First-principles data

## CoNi$_{12}$Au$_3$ (P4/mmm, No. 123)
r2SCAN+rVV10 results
N(E) within ~0.4 eV of E$_F$: 1.157 states/eV per atom
spin polarization P close to the Fermi level: -73.41 %
maximum atom-resolved spin moment: 2.119 Bohr magnetons

## Hf$_2$Zr$_2$Se$_7$Te (Cm, No. 8), +2% strain applied along the [001] axis
rVV10 results
N(E) within ~0.4 eV of E$_F$: 0.189 states/eV per atom
total energy per atom referenced to zero strain: 3.011 meV per atom
axial stress under uniaxial loading (tensile positive): 1.819 GPa

## Ta$_2$NbMo$_3$ (I4/mmm, No. 139), under biaxial strain of -2.25% in the (001) plane, other dimensions fixed
mTASK results
N(E) within ~0.4 eV of E$_F$: 0.603 states/eV per atom

## B4Al3Sb4As3 (Imm2)
PBEsol results
N(E) within ~0.4 eV of E$_F$: 0.128 states/eV per atom

## In$_2$CuMnS$_4$ (Fmm2, No. 42)
PBEsol results
N(E) within ~0.4 eV of E$_F$: 0.341 states/eV per atom
spin polarization P close to the Fermi level: -64.23 %
maximum atom-resolved spin moment: 3.771 Bohr magnetons

## Pt$_7$Ni$_5$ (Pmm2, No. 25), -1% biaxial strain parallel to (010)
r²SCAN results
N(E) within ~0.4 eV of E$_F$: 0.825 states/eV per atom
spin polarization P close to the Fermi level: -39.02 %
maximum atom-resolved spin moment: 1.078 Bohr magnetons

## Nb$_2$WReSe$_8$ (Pmm2, No. 25)
r²SCAN results
N(E) within ~0.4 eV of E$_F$: 0.368 states/eV per atom
spin polarization P close to the Fermi level: -23.63 %
maximum atom-resolved spin moment: 0.470 Bohr magnetons

## Zr$_4$TiNbN$_6$ (Amm2, No. 38)
PBEsol results
N(E) within ~0.4 eV of E$_F$: 0.337 states/eV per atom

## Nb$_3$SnTe$_6$ (P6$_3$22, No. 182)
vdW-DF-cx results
N(E) within ~0.4 eV of E$_F$: 0.496 states/eV per atom

## Sr$_2$CoIn$_2$O$_6$ (C2/m, No. 12)
PBEsol results
N(E) within ~0.4 eV of E$_F$: 0.337 states/eV per atom
spin polarization P close to the Fermi level: -70.73 %
maximum atom-resolved spin moment: 2.555 Bohr magnetons

## L12 FePd$_3$, non-spin-polarized
MS1 results
N(E) within ~0.4 eV of E$_F$: 2.170 states/eV per atom
ΔE relative to the FM-initialized calculation: 2171 meV per Fe atom

## FePt$_5$ (Cmmm, No. 65), non-spin-polarized
N12 results
N(E) within ~0.4 eV of E$_F$: 1.848 states/eV per atom

## PdAuAl$_2$ (P$\bar{3}$m1, No. 164)
HSE06 results
N(E) within ~0.4 eV of E$_F$: 0.345 states/eV per atom

## fergusonite-type europium tantalate
PBEsol results
N(E) within ~0.4 eV of E$_F$: 1.059 states/eV per atom
spin polarization P close to the Fermi level: 99.77 %
maximum atom-resolved spin moment: 5.984 Bohr magnetons

## Sc$_4$Rh$_8$Zn$_2$InGa (I4/mmm, No. 139)
r²SCAN results
N(E) within ~0.4 eV of E$_F$: 0.308 states/eV per atom

## Cr4FeCoAl6 (Amm2)
r²SCAN results
remark: not the ground state; doubtful
N(E) within ~0.4 eV of E$_F$: 0.349 states/eV per atom
spin polarization P close to the Fermi level: -41.67 %
maximum atom-resolved spin moment: 2.982 Bohr magnetons

## Mn$_3$Co$_2$PtNi$_2$ (Fmm2, No. 42), +1.2% biaxial strain parallel to (001)
r²SCAN results
remark: doubtful: it relaxed to a cell whose proportions differ from the given one's by over 8%
N(E) within ~0.4 eV of E$_F$: 0.634 states/eV per atom
maximum atom-resolved spin moment: 3.839 Bohr magnetons
total energy per atom referenced to zero strain: 2.583 meV per atom
avg. in-plane stress (+ = tension): 2.603 GPa

## Mo$_2$Pt$_2$S$_5$Te$_3$ (P3m1, No. 156)
mBEEF results
N(E) within ~0.4 eV of E$_F$: 0.424 states/eV per atom

## VZrPt$_2$S$_8$ (P3m1, No. 156), under 1.5 GPa
SCAN results
N(E) within ~0.4 eV of E$_F$: 0.265 states/eV per atom
spin polarization P close to the Fermi level: 67.91 %
maximum atom-resolved spin moment: 1.394 Bohr magnetons

## Fe6PtPd (C2/m), C2/m order
PBEsol results
N(E) within ~0.4 eV of E$_F$: 1.158 states/eV per atom
spin polarization P close to the Fermi level: -36.00 %
maximum atom-resolved spin moment: 2.699 Bohr magnetons

## CrMoP$_2$ (P$\bar{6}$m2, No. 187), P$\bar{6}$m2 configuration, 6% heteroatomic pairs
HSEsol results
N(E) within ~0.4 eV of E$_F$: 0.322 states/eV per atom

## Cr3Te2Se2 (C2/m), spins ferromagnetic
r²SCAN results
N(E) within ~0.4 eV of E$_F$: 0.276 states/eV per atom
spin polarization P close to the Fermi level: 99.37 %
maximum atom-resolved spin moment: 3.533 Bohr magnetons

## Ta5Nb3N8 (Amm2)
r²SCAN results
N(E) within ~0.4 eV of E$_F$: 0.165 states/eV per atom
G$_{Hill}$: 227.0 GPa
Young's modulus E in the Hill approximation: 559.6 GPa
Hill-averaged Poisson ratio: 0.233
isotropic aggregate V$_P$: 7.174 km/s
speed of sound (shear waves, polycrystal): 4.234 km/s

## Ta$_2$Ni$_3$PdAu$_2$ (I2$_1$2$_1$2$_1$, No. 24)
HSE06 results
N(E) within ~0.4 eV of E$_F$: 0.474 states/eV per atom

## TaNb10 (C2/m)
AM05 results
N(E) within ~0.4 eV of E$_F$: 1.415 states/eV per atom

## Nb3Mo2Ru (Cmmm)
r²SCAN results
N(E) within ~0.4 eV of E$_F$: 0.542 states/eV per atom

## La$_2$Pd$_3$PtAgGa$_3$ (Cm, No. 8), -3% biaxial strain parallel to (001)
N12 results
N(E) within ~0.4 eV of E$_F$: 0.503 states/eV per atom

## Ba$_3$SrFe$_2$Se$_9$ (P3m1, No. 156), under 1.5 GPa
LDA results
remark: not the ground state
N(E) within ~0.4 eV of E$_F$: 0.760 states/eV per atom
maximum atom-resolved spin moment: 2.837 Bohr magnetons

## Y$_6$Co$_4$AgAu (I4/mmm, No. 139)
PBEsol results
N(E) within ~0.4 eV of E$_F$: 0.670 states/eV per atom
spin polarization P close to the Fermi level: -3.99 %
G$_{Hill}$: 37.41 GPa
Young's modulus E in the Hill approximation: 98.69 GPa
C$_{11}$: 133.5 GPa
C$_{12}$: 68.48 GPa

## Sc$_3$BiN$_2$ (P6$_3$/mmc, No. 194)
PBEsol results
N(E) within ~0.4 eV of E$_F$: 0.365 states/eV per atom

## Rh$_2$CoBi (I4/mmm, No. 139), spin-parallel state
SCAN+rVV10 results
N(E) within ~0.4 eV of E$_F$: 0.357 states/eV per atom
spin polarization P close to the Fermi level: 9.59 %
maximum atom-resolved spin moment: 2.028 Bohr magnetons

## Ca4Ir4Si3Ge (R3)
HSE06 results
N(E) within ~0.4 eV of E$_F$: 0.467 states/eV per atom